DFT results

| Compound | Symmetry | Method | Result |
|---|---|---|---|
| ScGaInN3 | Pm, monoclinic | DFT (PBEsol) | average distance from Sc to its 6 nearest neighbors 2.233 Å; average distance from Ga to its 6 nearest neighbors 2.220 Å |
| Y3Sc2InN6 | Cm | DFT (PBEsol) | average distance from Sc to its 6 nearest neighbors 2.293 Å |
| Sc2In3AlN6 | P2/m, monoclinic | DFT (r2SCAN) | average distance from Sc to its 6 nearest neighbors 2.310 Å; average distance from In to its 6 nearest neighbors 2.267 Å |
| Sc2Al3InN6 | C2/m | DFT (r2SCAN) | average distance from Sc to its 6 nearest neighbors 2.163 Å; average distance from Al to its 6 nearest neighbors 2.175 Å |